When Ti<sub>2</sub>Rh<sub>2</sub>Sn (space group P4/mbm) is calculated with r²SCAN, the calculated SOC-corrected band gap is 0.00 eV.

We ran r²SCAN on Ba<sub>2</sub>RhPtSn<sub>4</sub> (space group Amm2) and found that its stiffness matrix element C<sub>44</sub> is 14.0 GPa, its stiffness matrix element C<sub>55</sub> is 21.1 GPa and its stiffness matrix element C<sub>66</sub> is 50.8 GPa.

We ran r²SCAN+U on CaAg<sub>2</sub>CuF<sub>6</sub> (space group P2<sub>1</sub>/c) and found that its magnetic moment on the copper atom is 0.82 μ_B.

We ran r²SCAN shifted to the HSE06 gap + SOC on RaSrTe<sub>2</sub> (space group R-3m) and found that its calculated offset of the absorption onset above the band gap is 0.52 eV, its lowest photon energy with direct absorption coefficient α<sub>dir</sub> ≥ 10 μm⁻¹ is 3.24 eV, its linear absorption coefficient (direct transitions, 589 nm) is 0.00 per μm and its ideal solar cell efficiency for a 0.5 μm thick absorber with direct absorption only is 6.7 %.

When MnCr2Se4 (space group C2/m) is calculated with r²SCAN, the per-atom electron population of the occupied Mn(3d) states is 5.3, the band center ε_3d − E<sub>VBM</sub> of occupied Mn states is -3.27 eV, the per-atom electron population of the occupied Cr(3d) states is 4.7, the band center ε_3d − E<sub>VBM</sub> of occupied Cr states is -2.34 eV, the per-atom electron population of the occupied Se(4p) states is 4.7 and the band center ε_4p − E<sub>VBM</sub> of occupied Se states is -3.14 eV.

We ran r²SCAN shifted to the HSE06 gap on Y3Ga5ZrO14 (space group P321) and found that its lowest photon energy with direct absorption coefficient α<sub>dir</sub> ≥ 1 μm⁻¹ is 5.59 eV, its calculated offset of the absorption onset above the band gap is 0.06 eV, its lowest photon energy with direct absorption coefficient α<sub>dir</sub> ≥ 10 μm⁻¹ is 6.23 eV, its linear absorption coefficient (direct transitions, 589 nm) is 0.00 per μm and its ideal solar cell efficiency for a 0.5 μm thick absorber with direct absorption only is 0.0 %.

When CoIn2Sn (space group Cmcm) is calculated with r²SCAN, the absolute value of the spin moment μ<sub>S</sub> at the Co site (SOC included) is 0.73 μ_B and the total m<sub>s</sub> (with SOC) is 0.58 μB per formula unit.

We ran r²SCAN on ZrIrGa (space group P-62m) and found that its density of states at the Fermi level is 0.49 per eV per atom.

We ran r²SCAN+rVV10 on MnGeOSe (space group P4/nmm) (remark: elastically unstable) and found that its calculated density is 4.38 g cm⁻³.

When C14H30N2O14 (space group P-1) is calculated with r²SCAN+rVV10 shifted to the HSE06 gap, the lowest photon energy with direct absorption coefficient α<sub>dir</sub> ≥ 1 μm⁻¹ is 6.34 eV, the calculated offset of the absorption onset above the band gap is 0.11 eV, the lowest photon energy with direct absorption coefficient α<sub>dir</sub> ≥ 10 μm⁻¹ is 7.34 eV, the linear absorption coefficient (direct transitions, 589 nm) is 0.00 per μm and the ideal solar cell efficiency for a 0.5 μm thick absorber with direct absorption only is 0.0 %.

We ran r²SCAN+rVV10 on ThPo2Cl2 (space group C2/m) and found that its reflectance at 450 nm is 28 %, its reflectance at 550 nm is 31 %, its reflectance at 633 nm is 39 % and its reflectance at 650 nm is 40 %.

When Ra<sub>2</sub>AmIrO<sub>6</sub> (space group Fm-3m) is calculated with r²SCAN, the reflectance at 450 nm is 14 %, the reflectance at 550 nm is 8 %, the reflectance at 633 nm is 1 % and the reflectance at 650 nm is 0.0 %.